Calculated properties

formula & space group & case & theory & remark & result & expt. \\
\hline
Zn7Ge(SH)12F4 & C2 & - & r²SCAN & - & mean atomic volume 17.9 A^3/atom & - \\
Ca3Ga2V3O12 & Ia-3d & - & r²SCAN & the magnetic order is undecided & total magnetic moment per atom 0.15 μB per atom & - \\
Cs2ScTiO3N & P21/m & - & r2SCAN+rVV10 & - & total magnetic moment per atom 0.00 μB per atom & - \\
CsK2 & Fd-3m & - & GGA-PBEsol & - & shear modulus G 2 GPa; Young's modulus E 4 GPa & - \\
BaTiN2 & P21/c & - & r²SCAN & - & mean atomic volume 18.0 A^3/atom & - \\
ThNiAuGaAl & P4/nmm & (112) surface plane & r²SCAN & on (112), nearest to Ni and Th & r2SCAN E_act for NH3_ads dissociation 0.87 eV; r2SCAN transition-state energy for NH3 dissociation -0.27 eV; EFS(NH3 dissociation, adjacent fragments, r²SCAN) -0.99 eV & - \\
Li2CdGeO4 & Pmn21 & start: r²SCAN & G0W0@r2SCAN & - & minimum direct gap from r²SCAN-based G₀W₀ 5.21 eV; Eg,dir − Eg (G0W0 on r2SCAN) 0.21 eV & - \\
Ti3ReNiCu3 & P4mm & - & r²SCAN & - & rms Fermi velocity 3.56 10⁵ m/s & - \\
Ca2BiO2(AsO4) & Cmc21 & - & r²SCAN & - & total magnetic moment per atom 0.00 μB per atom & - \\
Ge7SiO16 & Cmmm & - & G0W0 with spin-orbit coupling & - & calculated E_gap 4.88 eV & - \\
Ba3In3SnB4N4 & P3m1 & - & r²SCAN & the magnetic order is undecided & largest local moment 0.08 Bohr magnetons; magnetic polarization J 0.03 T; Fermi-level spin polarization magnitude 41 % & - \\
LiCa2Mg12Ni4AlO20 & C2/m & - & r2SCAN+U+rVV10 & - & mean atomic volume 9.5 A^3/atom & - \\
sodium pertechnetate (NaTcO4) & Cmcm & - & r²SCAN & - & bulk modulus B 20 GPa & - \\
Nb9O & P-3m1 & (11-20) surface & r²SCAN & - & vacuum work function 4.49 eV & - \\
alpha-magnesium orthogermanate & - & - & HSE & - & calculated minimum direct band gap 5.50 eV; calculated electronic band gap Eg with SOC included 5.50 eV; calculated density 4.03 g/cm³; energy relative to competing phases 12 meV/atom & density 4.018 g/cm³ (olivine, 298 K); Mg2GeO4 (spinel, Fd-3m): optical gap 5.1 eV (film, spectroscopic ellipsometry) \\
Hf2Ni & I4/mcm & (001) surface plane, spin-unpolarized & r²SCAN & - & surface energy σ 2.18 J m⁻² & - \\
GaNb7S16 & P1 & spin-unpolarized & r2SCAN+rVV10 & - & mean atomic volume 20.0 A^3/atom & - \\
LiYMo6S8 & P-1 & - & r2SCAN+rVV10 & - & mean atomic volume 17.4 A^3/atom & - \\
Ni3IrO4 & Pm-3m & - & r²SCAN & - & calculated E_gap 0.00 eV & - \\
CsKAl6O4N4 & I-42d & - & r2SCAN+rVV10 & - & calculated density 3.84 g/cm³; energy relative to competing phases 147 meV/atom; E_coh per atom 5.54 eV per atom & - \\
B9C3N8 & R-3m & element: B, hole: whole & r2SCAN, with a whole hole & - & position of the first maximum in the first derivative of the full-core-hole B K-edge XAS spectrum 190.1 eV; position of the first B K-edge XANES peak (full core hole) 186.6 eV; full-core-hole (FCH) B 1s photoabsorption cross section at the lowest-energy peak 0.449 Mb; B K-edge XAS energy at maximum intensity, E_max (FCH) 190.5 eV & - \\
Ta10Te5Se13 & Cm & - & r2SCAN+rVV10, for its lowest face & - & surface energy 0.39 J m⁻²; work function 4.86 eV & - \\
Ir8Zn4GaSi3 & I4/mmm & - & r²SCAN & - & mean atomic volume 13.2 A^3/atom & - \\
Y2Ni2Sn & Immm & (112) surface plane & r²SCAN & on (112), C next to Y, H to Ni and Y & dissociative adsorption barrier of gas-phase CH4 (r2SCAN) 0.70 eV; r2SCAN E_act for CH4_ads dissociation 0.92 eV; r2SCAN transition-state energy for CH4 dissociation 0.70 eV & - \\
aluminum (Al) & P4132 & - & r²SCAN & - & total magnetic moment per atom 0.00 μB per atom & - \\
Ba2SrLa2Cu2Ti3O15 & Pma2 & - & r2SCAN+U & - & calculated density 6.26 g/cm³; energy relative to competing phases 11 meV/atom & - \\
InS & R3m & - & r2SCAN+rVV10 & - & formation enthalpy -0.69 eV per atom & InS (Pnnm): formation enthalpy -0.694 eV/atom (298 K) \\
CrP2 & C2/m & - & r²SCAN & - & total magnetic moment per atom 0.00 μB per atom & - \\
LiMgInTe3 & P1 & - & HSEsol & - & total magnetic moment per atom 0.00 μB per atom & - \\
Ti2Ru5OsAl4 & P-3m1 & (11-20) surface plane & r²SCAN & on (11−20), next to Al, Os, Ru and Ti & EFS(N2 dissociation, adjacent fragments, r²SCAN) -1.98 eV & - \\
Sc3HgC & Pm-3m & - & r²SCAN & - & total magnetic moment per atom 0.13 μB per atom & - \\
HfZr2S & P42/n & (121) surface plane & r²SCAN & - & vacuum work function 3.42 eV & - \\